We ran r2SCAN meta-GGA on TiVO4 (Pmc21) and found that its formation energy is -2.9 eV per atom. When monoclinic C5H5FAtN (#11) is calculated with r2SCAN+D4, the formation energy is -0.3 eV per atom. We ran r2SCAN meta-GGA on triclinic ordered Mg5N2Se0.5S1.5 (#1) and found that its formation energy is -1.1 eV per atom. When Sr2SnO4 (Cmce) is calculated with PBEsol+D3(BJ), the formation energy is -2.7 eV per atom. When tetragonal ordered Sr0.25Ca0.75Mg (#123) is calculated with PET-OMat-S (machine-learned potential), the formation energy is -0.1 eV per atom. When tetragonal HgSeSnTe (#123) is calculated with DFT-LDA (remark: doubtful: it includes the strain energy of another functional's geometry), the formation energy is -0.2 eV per atom. We ran vdW-DF2 on monoclinic Al5Cu2Ir2Ni (#8) (remark: doubtful: it includes the strain energy of another functional's geometry) and found that its formation energy is -0.5 eV per atom. When tetragonal Al3CoPtRh3 (#99) is calculated with DFT (PBEsol), the formation energy is -0.7 eV per atom. We ran DFT-LDA on cubic BaHfNaNbO6 (#216) (remark: doubtful: it includes the strain energy of another functional's geometry) and found that its formation energy is -3.3 eV per atom. We ran PBEsol+D3(BJ) on rhombohedral MgS4Te2Zn5 (#146) and found that its formation energy is -0.8 eV per atom. When Ca2PH (P4/nmm) is calculated with DFT (PBEsol), the formation energy is -1.0 eV per atom. We ran DFT-LDA on tetragonal O8Pb5Sn3 (#107) and found that its formation energy is -1.4 eV per atom.